DFT results

Ca2LaNi6Zn9 (space group No. 191) by DFT (r2SCAN) → elastic stiffness constant C11 146 GPa, elastic stiffness constant C12 70.5 GPa, elastic stiffness constant C13 70.0 GPa, elastic stiffness constant C33 166 GPa, elastic stiffness constant C44 40.4 GPa
CoF4Fe (space group No. 14) by r2SCAN+U → elastic stiffness constant C44 52.5 GPa, elastic stiffness constant C55 33.1 GPa, elastic stiffness constant C66 71.2 GPa, elastic stiffness constant C15 16.8 GPa, elastic stiffness constant C25 -6.4 GPa, elastic stiffness constant C35 14.4 GPa
GeNiS3 (space group No. 12) by r2SCAN+rVV10 → elastic stiffness constant C44 22.8 GPa, elastic stiffness constant C55 6.6 GPa, elastic stiffness constant C66 9.3 GPa, elastic stiffness constant C15 2.1 GPa, elastic stiffness constant C25 -2.2 GPa, elastic stiffness constant C35 -3.1 GPa
K2C6O4Br2·2H2O (space group No. 14) by r2SCAN+rVV10 → elastic stiffness constant C11 30.6 GPa, elastic stiffness constant C12 15.4 GPa, elastic stiffness constant C13 15.0 GPa, elastic stiffness constant C22 52.5 GPa, elastic stiffness constant C23 20.5 GPa, elastic stiffness constant C33 53.7 GPa
Rb2AgSbS4 (space group P21/c) by r2SCAN+rVV10 → elastic stiffness constant C46 1.3 GPa
K6O7Ti2 (space group No. 14) by DFT (r2SCAN) → elastic stiffness constant C46 0.7 GPa
C12H13BrO3 (space group P21) by r2SCAN+rVV10 → elastic stiffness constant C44 12.9 GPa, elastic stiffness constant C55 6.5 GPa, elastic stiffness constant C66 11.8 GPa, elastic stiffness constant C15 0.3 GPa, elastic stiffness constant C25 3.4 GPa, elastic stiffness constant C35 -0.3 GPa
Bi2O8Pd3 (space group No. 12) by DFT (r2SCAN) → elastic stiffness constant C44 32.5 GPa, elastic stiffness constant C55 51.3 GPa, elastic stiffness constant C66 7.4 GPa, elastic stiffness constant C15 -0.1 GPa, elastic stiffness constant C25 -10.2 GPa, elastic stiffness constant C35 12.2 GPa
Sr2YZn6 (space group No. 191) by DFT (r2SCAN) → elastic stiffness constant C11 84.3 GPa, elastic stiffness constant C12 43.4 GPa, elastic stiffness constant C13 37.4 GPa, elastic stiffness constant C33 48.9 GPa, elastic stiffness constant C44 21.5 GPa
BV2 (space group No. 140) by DFT (r2SCAN) → elastic stiffness constant C11 521 GPa, elastic stiffness constant C12 94.5 GPa, elastic stiffness constant C13 153 GPa, elastic stiffness constant C33 457 GPa, elastic stiffness constant C44 235 GPa, elastic stiffness constant C66 215 GPa
BaCu2Si3 (space group Cmcm) by DFT (r2SCAN) → elastic stiffness constant C11 184 GPa, elastic stiffness constant C12 55.5 GPa, elastic stiffness constant C13 35.0 GPa, elastic stiffness constant C22 148 GPa, elastic stiffness constant C23 48.4 GPa, elastic stiffness constant C33 127 GPa
S24Ti13 (space group No. 2) by DFT (r2SCAN) → elastic stiffness constant C24 20.3 GPa, elastic stiffness constant C25 -3.1 GPa, elastic stiffness constant C26 -20.8 GPa, elastic stiffness constant C34 17.6 GPa, elastic stiffness constant C35 25.5 GPa, elastic stiffness constant C36 2.2 GPa
C5H5ClCuN3O2 (space group No. 14) by r2SCAN+rVV10 → elastic stiffness constant C11 24.2 GPa, elastic stiffness constant C12 12.4 GPa, elastic stiffness constant C13 14.1 GPa, elastic stiffness constant C22 32.4 GPa, elastic stiffness constant C23 21.3 GPa, elastic stiffness constant C33 40.2 GPa
L21 CuNi2Sb by DFT (r2SCAN) → elastic stiffness constant C11 174 GPa, elastic stiffness constant C12 166 GPa, elastic stiffness constant C44 88.0 GPa
O3TmV (space group No. 62) by r2SCAN+U → elastic stiffness constant C11 389 GPa, elastic stiffness constant C12 151 GPa, elastic stiffness constant C13 168 GPa, elastic stiffness constant C22 305 GPa, elastic stiffness constant C23 124 GPa, elastic stiffness constant C33 317 GPa
CrO12V5 (space group No. 5) by r2SCAN+U → elastic stiffness constant C46 -7.2 GPa